HSE06 predicts that interstitial O diffusion in wurtzite aluminium nitride (charge state 0) has a migration energy (E_m) for three-dimensional transport of 2.10 eV. HSE06 gives interstitial Ag diffusion in hexagonal boron nitride (charge state 0, unpaired electrons: 1) a migration energy for two-dimensional diffusion in the (0 0 1) plane of 0.07 eV.